| compound | symmetry | system | theory | remark | energy of substitution [eV] |
|---|---|---|---|---|---|
| niobium iron palladium antimonide (Nb$_8$Fe$_2$PdSb$_4$) | C2 | $\mathrm{Mo_{Nb}}$ center, on 1 of 16 sublattice sites | hybrid DFT (HSE06) | doubtful: the cell isn't fully relaxed | 0.80 |